Computed values

We ran DFT (r2SCAN) on the Pd3AuBi2Sb6(10-11) surface [R-3] and found that its specific surface energy is 0.5 J m-2.

When the La2OSeF2(11-20) surface [P63/m] is calculated with DFT (r2SCAN), the molecular H2 adsorption energy (DFT, r2SCAN) is -0.16 eV.

We ran DFT (r2SCAN) on MgV6Cu7 [C2/m] and found that its cell volume per atom is 13 Å3/atom.

When the Co9Ga8Sb2(-212) surface [P-1] is calculated with DFT (r2SCAN), the specific surface energy is 1.1 J m-2.

When the M'-GdTaO4(010) surface (slab: large) is calculated with the study of adsorption in HSE06 (starting from r²SCAN's structures), the HSE06 adsorption energy of OH is 2.17 eV.

We ran r²SCAN+rVV10 on SrPH [R3m] and found that its magnetic moment per atom is 0.0 Bohr magnetons per atom.

When the ordered Sn0.75Ge0.25O2(110) surface [Cmmm] is calculated with DFT (r2SCAN), the specific surface energy is 1.4 J m-2.

We ran r²SCAN+rVV10 on Cs8Ga27As19 [R3] and found that its density ρ is 5.62 g/cc and its atomisation energy per atom is 3.14 eV/atom.

We ran DFT-PBEsol on Dy5Si3O12N [P63/m] and found that its cell volume per atom is 12 Å3/atom.

When Bi2Se2S [Pnma] is calculated with r²SCAN+rVV10, the incompressibility is 30 GPa.

We ran DFT (r2SCAN) on Ca2Pd2Sb [Immm] and found that its formation energy is -0.9 eV/atom.

We ran hybrid DFT (HSE06) on Rb2LaThO3N [Pbcm] and found that its calculated lowest direct bandgap is 2.90 eV.

When (AsF5)15(COF4) [Cm] is calculated with r²SCAN+D4, the magnetic moment per atom is 0.0 Bohr magnetons per atom.

When Pd2Sc23Ga7O48 [P1] is calculated with hybrid DFT (HSE06), the formation energy is -3.1 eV/atom.

We ran DFT (r2SCAN) on Ag2CuAsS4 [Pmn21] and found that its density ρ is 4.79 g/cc, its energy above the lowest-energy combination of other phases is 25 meV per atom and its atomisation energy per atom is 3.22 eV/atom.

When the (120) surface of B2AsP [Pna21] is calculated with r²SCAN+rVV10, the ionisation energy is 5.0 eV.